First-principles data

Crystal	Symmetry	Theory	Remark	ΔE_mix vs. P212121 BaGeO3 and P212121 BaSiO3 [meV atom⁻¹]
Ba4Si3GeO12	P1	DFT (r2SCAN)	doubtful: it includes the strain energy of another functional's geometry	2.238